crystal  symmetry  method  mean bond length at the Al site for 2-fold coordination [Å]  mean bond length at the Sn site for 2-fold coordination [Å]
Sr₆Ag₃AlSn₂  C2  r²SCAN  2.743  2.993